gaseous Mn(CO)2, name: dicarbonylmanganese | CCSD(T)//ωB97X-D3(BJ) (remark: not checked against measurements; a ground state's spin is unsure; spin-contaminated) | anion vertical detachment energy 0.66 eV